According to transition-state theory on HSE06-D3(BJ)//r2SCAN+rVV10, the reaction O-[C5H10F3Si]* + Hf(NMe2)4 → O-Hf(NMe2)3* + [C5H10F3Si]NMe2 (Hf(NMe2)4 = tetrakis(dimethylamido)hafnium) at a full inhibitor layer of (dimethylamino)dimethyl(3,3,3-trifluoropropyl)silane (bound by SiMe2(C2H4CF3)(NMe2) + H* → SiC5H10F3* + C2H7N; 1.7 per nm²) on amorphous HfO2 with 6.7×10¹⁴ OH/cm² (1.19 nm² cell, gas at 10 Pa) (remark: not checked against measurements; an unconfirmed saddle; one patch of a glass that a learned potential made; other bonds change too; with estimated vibrations) has a lg(r_net / s⁻¹) per site, competing pathways excluded, T = 150 °C of -16.7, a lg(r_net / s⁻¹) per site, competing pathways excluded, T = 250 °C of -15.1 and a lg(r_net / s⁻¹) per site, competing pathways excluded, T = 350 °C of -14.0.
At the optB88-vdW//r2SCAN+rVV10 level, MoCl5 adsorbed on a full inhibitor layer of benzaldehyde (bound by benzaldehyde → benzaldehyde*; 2.2 per nm²), less one molecule per cell, on clean (100)-oriented TiN surface (1.78 nm² cell) (remark: not checked against measurements; its electronic state is in doubt; the inhibitors move aside, over an unknown barrier) shows a molecular adsorption energy (negative if bound) of -5.25 eV.